First-principles data

According to PBEsol, the (001) surface of Zr2N (I41/amd) (7.1 Å film) has a density of states within about 0.2 eV of the Fermi energy of 0.557 states/eV per atom. According to HSE06, a (110)-oriented surface of Zr2TaFe (P4mm) (6.6 Å slab) has a density of states within about 0.2 eV of the Fermi energy of 0.568 states/eV per atom, a spin polarization near E_F of 1.51 % and a largest on-site spin moment of 2.727 Bohr magnetons. At the BLYP level, a (100) slab of SrMgAg5 (thickness ~7 Å, Au replacing the outermost Ag atoms) (remark: doubtful) shows a density of states within about 0.2 eV of the Fermi energy of 0.377 states/eV per atom. According to PBEsol, a (100) slab of Fe2Pd8Ag (roughly 13 angstroms thick, using the ordered phase's crystallographic axes, outermost iron atoms replaced by nickel) has a density of states within about 0.2 eV of the Fermi energy of 1.106 states/eV per atom, a spin polarization near E_F of -45.71 % and a largest on-site spin moment of 3.268 Bohr magnetons. At the r²SCAN level, the (110) surface of Ag7Cu3 (P4/mmm) (8.1 Å film) shows a density of states within about 0.2 eV of the Fermi energy of 0.317 states/eV per atom. According to r2SCAN-L, Pt5In (C2/m) has a density of states within about 0.2 eV of the Fermi energy of 0.912 states/eV per atom. At the r²SCAN level, a (0001) slab of EuHg3 (thickness ~8 Å, Cd replacing the outermost Eu atoms) (remark: doubtful) shows a density of states within about 0.2 eV of the Fermi energy of 0.469 states/eV per atom. At the HSE06 level, a (110)-oriented surface of MgMnRhPt (F-43m) (6.5 Å slab) shows a density of states within about 0.2 eV of the Fermi energy of 0.338 states/eV per atom, a spin polarization near E_F of -15.48 % and a largest on-site spin moment of 4.385 Bohr magnetons. According to r²SCAN, a (001)-oriented surface of SrLaCo (Cmcm) (5.9 Å slab) has a density of states within about 0.2 eV of the Fermi energy of 1.222 states/eV per atom. At the HSE06 level, a (010) film of AuAg4Sn (about 9 Å thick (on the ordered crystal's own axes)) shows a density of states within about 0.2 eV of the Fermi energy of 0.287 states/eV per atom. According to r²SCAN, a (100)-oriented surface of CrFe2Pd8 (C2/m) (13.2 Å slab) (remark: not the ground state) has a density of states within about 0.2 eV of the Fermi energy of 0.820 states/eV per atom, a spin polarization near E_F of -1.48 % and a largest on-site spin moment of 3.596 Bohr magnetons. At the r²SCAN level, Sc2As (P-62m) shows a density of states within about 0.2 eV of the Fermi energy of 1.062 states/eV per atom. At the LDA level, a (100) film of W3MoC4 (about 7 Å thick ({11-20} on the underlying hexagonal axes), with Cr for the outermost Mo) shows a density of states within about 0.2 eV of the Fermi energy of 0.442 states/eV per atom. According to r²SCAN, the (110) surface of alpha-ZrSi (Pnma) (9.9 Å film) has a density of states within about 0.2 eV of the Fermi energy of 0.397 states/eV per atom. At the r2SCAN+SOC level, the (001) surface of MgRh4Se8 (F-43m) (15.6 Å film) shows a density of states within about 0.2 eV of the Fermi energy of 0.568 states/eV per atom. At the PBEsol level, a (001)-oriented surface of Ti2BN (Cmcm) (6.0 Å slab) shows a density of states within about 0.2 eV of the Fermi energy of 0.487 states/eV per atom. At the LDA level, a (110)-oriented surface of Ba2SrMg (P4mm) (6.0 Å slab) shows a density of states within about 0.2 eV of the Fermi energy of 0.874 states/eV per atom. According to MS-B86bl, a (11-20)-oriented surface of Sr2CuSi (R3m) (8.3 Å slab) has a density of states within about 0.2 eV of the Fermi energy of 0.674 states/eV per atom. At the LDA level, a (001)-oriented surface of K2NiF4-type Sr2CrO4 (18.8 Å slab) shows a density of states within about 0.2 eV of the Fermi energy of 0.401 states/eV per atom, a spin polarization near E_F of 87.15 % and a largest on-site spin moment of 1.596 Bohr magnetons. At the r²SCAN level, Ru2Rh2NiAl5 (P4mm) shows a density of states within about 0.2 eV of the Fermi energy of 0.315 states/eV per atom. At the r²SCAN level, the (11-20) surface of Sc4C2SbTe (P-6m2) (8.6 Å film) shows a density of states within about 0.2 eV of the Fermi energy of 0.146 states/eV per atom. According to PBEsol, a (100)-oriented surface of BaAg2Al2 (I4/mmm) (4.4 Å slab) has a density of states within about 0.2 eV of the Fermi energy of 0.760 states/eV per atom. According to r²SCAN, a (110) slab of RhNiAl2 (thickness ~12 Å, Co replacing the outermost Al atoms) has a density of states within about 0.2 eV of the Fermi energy of 0.565 states/eV per atom, a spin polarization near E_F of -25.14 % and a largest on-site spin moment of 2.160 Bohr magnetons. At the PBEsol level, Pt3Au2Cu4 (C2/m) shows a density of states within about 0.2 eV of the Fermi energy of 0.422 states/eV per atom, a VRH shear modulus G of 57.91 GPa, a VRH Young's modulus of 158.9 GPa, a Poisson's ratio ν_H in the Hill approximation of 0.372, a speed of sound (longitudinal, polycrystalline) of 4.172 km/s and a transverse elastic wave velocity in the polycrystal of 1.882 km/s.